[harmonic transition-state theory on optB88-vdW//rev-vdW-DF2] CH2CC* → CHCC* + H* on Al/Rh-terminated RhAl(110) (remark: the same calculation in rev-vdW-DF2 missed its lab check on barriers): log10 kf(200 °C) in s⁻¹ = 2.2, log10 kf(300 °C) in s⁻¹ = 4.1, log10 kf(400 °C) in s⁻¹ = 5.4, log10 of the reverse rate constant in s⁻¹ at 300 °C, per site at unit coverages = 6.4
[harmonic transition-state theory on RPBE//rev-vdW-DF2] bond scission of adsorbed H2O that gives OH* and H* on copper (111): log10 kf(200 °C) in s⁻¹ = -1.0, log10 kf(300 °C) in s⁻¹ = 1.3, log10 kf(400 °C) in s⁻¹ = 3.0, log10 of the reverse rate constant in s⁻¹ at 300 °C, per site at unit coverages = 5.0, log10 of the reactive uptake coefficient per gas-surface collision at T = 300 °C = -13.8
[harmonic transition-state theory on rev-vdW-DF2] Mo(NH2)Br(ad) → Mo(HBr)(NH)(ad) step on the Mo/N termination of β-Mo2N(001) (remark: this method missed its lab check on barriers; the program warned about an electronic state; only an estimate, as no saddle converged): log10 kf(200 °C) in s⁻¹ = -13.3, log10 kf(300 °C) in s⁻¹ = -8.4, log10 kf(400 °C) in s⁻¹ = -4.9
[harmonic transition-state theory on optB88-vdW//rev-vdW-DF2] splitting of chemisorbed AlF3 into adsorbed AlF2 and a fluorine adatom on Al-terminated Al3Ta(110) (remark: the same calculation in rev-vdW-DF2 missed its lab check on barriers): log10 kf(200 °C) in s⁻¹ = 4.8, log10 kf(300 °C) in s⁻¹ = 6.4, log10 kf(400 °C) in s⁻¹ = 7.5, log10 of the reverse rate constant in s⁻¹ at 300 °C, per site at unit coverages = 13.1, log10 of the reactive uptake coefficient per gas-surface collision at T = 300 °C = 0.0
[harmonic transition-state theory on RPBE//rev-vdW-DF2] reaction Ti(N(CH3)2)2(CH3)Cl* + H* → Ti(N(CH3)2)2Cl* + CH4* on Al-terminated Al3Ti(110): base-10 logarithm of the per-site forward rate constant in s⁻¹ at 200 °C and unit coverages = 7.3, base-10 logarithm of the per-site forward rate constant in s⁻¹ at 300 °C and unit coverages = 8.4, base-10 logarithm of the per-site forward rate constant in s⁻¹ at 400 °C and unit coverages = 9.2, log10 of the reverse rate constant in s⁻¹ at 300 °C, per site at unit coverages = -6.3
[harmonic transition-state theory on optB88-vdW//rev-vdW-DF2] bond scission of adsorbed COOH that gives COH* and O* on platinum (111) (remark: the same calculation in rev-vdW-DF2 missed its lab check on barriers): log10 kf(200 °C) in s⁻¹ = -11.0, log10 kf(300 °C) in s⁻¹ = -6.8, log10 kf(400 °C) in s⁻¹ = -3.9, log10 of the reverse rate constant in s⁻¹ at 300 °C, per site at unit coverages = -1.5
[harmonic transition-state theory on RPBE//rev-vdW-DF2] Al(CH3)F* → Al(CH3)* + F* on Al/Ir-terminated IrAl(110): log10 kf(200 °C) in s⁻¹ = 4.7, log10 kf(300 °C) in s⁻¹ = 6.2, log10 kf(400 °C) in s⁻¹ = 7.3, log10 of the reverse rate constant in s⁻¹ at 300 °C, per site at unit coverages = 11.4
[harmonic transition-state theory on r2SCAN+rVV10//rev-vdW-DF2] O3* → O2* + O* on Rh(111) precovered with 6.0 O/nm², surface cell area 1.01 nm² (remark: the same calculation in rev-vdW-DF2 missed its lab check on clean surfaces' barriers; an adsorbed state may be short-lived; it may split as it lands; the slab's lower magnetic state isn't used): log10 kf(200 °C) in s⁻¹ = 12.4, log10 kf(300 °C) in s⁻¹ = 12.5, log10 kf(400 °C) in s⁻¹ = 12.6